Computed values

Q: What does PBE give for 3C-GaP?
A: The calculated Vickers hardness (empirical relation) is 7.732 GPa, the polycrystalline longitudinal sound velocity is 6.008 km s⁻¹, the vt (polycrystal) is 3.572 km s⁻¹ and the Debye temperature derived from elastic moduli is 427.9 K.
In the lab, it shows a Knoop hardness of 964 kgf/mm² (zincblende), a longitudinal speed of sound of 6.33 km/s, a transverse speed of sound of 3.75 km/s and a Debye temperature of 446 K (sphalerite).